Simulation summary

Compound & Theory & Remark & Thermochemical threshold energy at 0 K [eV] \\
\hline
the gas-phase ion-pair formation e⁻ + GaMe2(NH2) → GaMe2⁺ + NH2⁻ + e⁻ & CCSD(T)//ωB97X-D3(BJ) & not checked against measurements & 9.29 \\